## amorphous In-Ga oxide (In:Ga = 1:2), O atom (bonded to 3 Ga; 3.85 Å from the defect) at interstitial H (charge -1; as H on metal; nearest metals Ga at 1.7 Å, In at 2.1 Å, Ga at 2.5 Å, Ga at 3.1 Å and Ga at 3.4 Å)
DFT-r2SCAN results
remark: not checked against measurements; a learned potential made the glass; usually not the lowest form at this charge; without the cell's charged background, about 0.2 eV higher per unit of positive charge; with the core hole its sign may differ
O 1s binding energy shift in the initial-state approximation, relative to the O mean in the pristine film: 0.42 eV
defect-induced initial-state shift in the O 1s binding energy of the same atom: -0.01 eV

## CdSe (space group No. 186), wurtzite phase, under pure shear stress on the (10-10) plane in the [-12-10] direction
DFT-PBEsol results
true shear stress τ at γ = 1.4%: 0.23 GPa
true shear stress τ at γ = 3.5%: 0.50 GPa
true shear stress τ at γ = 7%: 0.96 GPa
true shear stress τ at γ = 10.5%: 1.38 GPa
true shear stress τ at γ = 14%: 1.71 GPa
true shear stress τ at γ = 17.5%: 1.96 GPa

## pristine (0001) facet of Ru, ordered monolayer of the thiol C6HF5S (R-SH → RS* + ½ H2, R = pentafluorophenyl), 2.65 molecules/nm², 1 per cell
r2SCAN+rVV10 on rev-vdW-DF2 geometries results
remark: not checked against measurements
bare-substrate work function: 5.18 eV

## monoclinic HfO₂, complex of an oxygen self-interstitial and a tungsten-for-hafnium substitution (Oᵢ–W_Hf), charge state -1, total spin 1/2, approximate point group C1
DFT-HSE06 results
total hafnium spin population: 0.02 electrons
total oxygen spin population: 0.20 electrons
total tungsten spin population: 0.77 electrons

## w-AlN, complex of an interstitial hydrogen atom and a titanium-for-aluminum substitution (Hᵢ–Ti_Al), charge +1, spin 1/2, about Cs symmetry, nucleus: Al with 4 N at 1.86 to 1.98 Å and 1 H at 2.08 Å, 3.07 Å from the atom with the most spin
PBEsol on HSE06 geometries results
remark: this charge is never the stable one
quadrupole coupling constant C_Q(²⁷Al): 12.1 MHz
site spin magnetisation (Voronoi-cell integration): 0.007 electrons

## α-cristobalite SiO2(101) with 4.9 single silanols per nm², etch step (*NH)SiF2(CH3) + HF(g) + NH3(g) → *NH2 + NH3(g) + SiF3(CH3)(g) (HF breaking the last Si-N back bond, with NH3 as the proton's relay), 1.63 nm² cell
HSE06-D3(BJ)//r2SCAN+rVV10 results
remark: not checked against measurements; a better way to the gas may need less
energy required to desorb both gaseous products: 0.82 eV

## reaction Mo(PhEt)2* + O* → Mo(cyclo[C(CHCH3)CHCHCHCHCH])(PhEt)* + OH* on Mo(321) precovered with 7.8 O per nm², 1.67 nm² cell, PhEt: ethylbenzene
rev-vdW-DF2 results
remark: this method missed its lab check on clean surfaces' barriers; a pose with a barely broken bond is lower; an adsorbate's ring lies on the surface, and has nearly left its metal; an adsorbed state may be short-lived; the layer rearranges into a higher form than its reference, and a lower one may exist; the barrier may be far too high, as the path may not begin at the reactant's lowest pose; only an estimate, as no saddle converged
transition-state energy relative to the separately adsorbed reactants: 1.94 eV

## intermediate in the aqueous oxidation of the Si-Ge bond of SiH2-Ge on an edge of a ten-atom cage cut from silicon and capped with H, as on a (100) face, with Si elsewhere (a cluster model of SiGe) by H2O2, 3 further explicit waters, etchant at 1 mol/L, multistep oxidation; at this point: adduct
ωB97M-V/SMD//B3LYP-D4 results
Wiberg bond order between the central Si and the leaving Ge: 0.71
IAO partial charge of the central Si: 0.55 e
intrinsic atomic orbital (IAO) charge of the departing germanium: -0.23 e
Si-O Wiberg bond order (new bond): 0.36

## bare zinc-blende ZnS(110), recoil ejection of Zn from the surface, Zn atom 0.56 Å below the topmost atom, with 3 Zn-S bonds to the surface, recoil along the outward surface normal, 1.22 nm² cell, 0 K
r2SCAN molecular dynamics results
remark: not checked against measurements; from the kinematics of one elastic head-on hit from behind, so not a sputtering threshold
minimum incident He ion energy to reach the recoil threshold: 33.2 eV
minimum incident Ne ion energy to reach the recoil threshold: 10.0 eV
minimum incident Ar ion energy to reach the recoil threshold: 7.67 eV
minimum incident Kr ion energy to reach the recoil threshold: 7.33 eV
minimum incident Xe ion energy to reach the recoil threshold: 8.13 eV
minimum electron kinetic energy needed to reach the recoil threshold: 183 keV

## WSi₂ (space group No. 139), freestanding 1.14 nm thick membrane with (110) surface orientation, made, 5 atomic layers thick, top surface covered by an ordered chlorine overlayer at 5.6 atoms nm⁻², T = 300 K, current ∥ [1-10]
RPBE on rescaled r2SCAN geometries results
remark: not checked against measurements
G_ball/W: 6.10 G₀/nm
area-specific ballistic conductance G_bal/A: 0.412 ×10¹⁵ S/m²
ballistic conductance per unit area normalised by its bulk value: 3.10
fraction of bulk conductivity at the same constant scattering time: 1.46
ballistic conductance normalized to the clean-film value in the same crystallographic direction: 0.942

## an adlayer of atomic H on Al/Cu-terminated η2-CuAl(001) (axes b < c < a), 1.23 nm² cell
rev-vdW-DF2 results
remark: not checked against measurements; the surface itself rearranges
adlayer formation energy per adsorbate at 12.2/nm², with gas-phase H₂ as the reference state: 0.00 eV
adlayer formation energy per adsorbate at 14.6/nm², with gas-phase H₂ as the reference state: 0.00 eV
adlayer formation energy per adsorbate at 16.2/nm², with gas-phase H₂ as the reference state: 0.01 eV
adlayer formation energy per adsorbate at 20.3/nm², with gas-phase H₂ as the reference state: 0.06 eV

## AlHMe2 adsorbed on Si(111), with one H on each top Si atom, coverage 0.87 per nm², intact
r2SCAN+rVV10 results
deformation energy of the surface: 0.11 eV
E(adsorbate in adsorbed geometry) − E(relaxed free adsorbate): 0.08 eV
E_int between the deformed adsorbate and surface: -0.63 eV
change in nonlocal dispersion energy on adsorption: -0.24 eV

## alpha-Al₂O₃, complex of an yttrium-for-aluminum substitution and a nitrogen-for-oxygen substitution (Y_Al–N_O), ground-state configuration in each charge state
DFT-r2SCAN results
remark: the pair may not be bound; not checked against measurements
lowest principal value of the force dipole tensor at defect charge q = -1, Fermi level at the top of the valence band (positive when it dilates the crystal): 13.5 eV
intermediate principal component of the defect elastic dipole in charge state -1, Fermi energy at the valence-band maximum, positive for a defect that expands the host: 32.7 eV
P_1 in the -1 charge state for E_F = E_v (elastic dipole principal values ordered P_1 ≥ P_2 ≥ P_3, positive for dilatation of the crystal): 34.4 eV

## hydroxylated anatase TiO2(001), with 4.7 terminal OH per nm², F atom (bonded to Ti of the surface; one of 2 alike) of reacted XeF2 (split into Xe (with no bond to the surface) and 2 × F (on Ti)), coverage 0.78 per nm²
HSE06 ΔSCF on r2SCAN+rVV10 geometries results
remark: its lab check passed, but had no case like this; the real surface's full reconstruction is left out; other products may be lower
F 1s binding energy (referenced to the vacuum level of the adsorbate-free surface, calibrated to one measured line): 689.42 eV

## wurtzite GaN (space group P63mc), Mg on Ga's site next to interstitial F, charge -1, spin 1/2, about Cs symmetry, nucleus: N with 3 Ga at 1.89 to 1.95 Å, with the most spin
PBEsol on HSE06 geometries results
¹⁴N Fermi contact hyperfine constant: 24.0 MHz
dipolar hyperfine coupling T of ¹⁴N (A∥ = A_iso + 2T): 33.3 MHz
¹⁴N nuclear quadrupole coupling constant: 3.16 MHz
site spin magnetisation (Voronoi-cell integration): 0.693 electrons

## SiH₃SiH₂SiH₂–NiSi(010) adsorption system (nickel/silicon surface termination, Miller indices in the b < a < c setting)
optB88-vdW//rev-vdW-DF2 results
remark: the same calculation in rev-vdW-DF2 missed its lab check; an adsorbate has partly split
formation energy relative to SiH₄(g) and H₂(g): -1.83 eV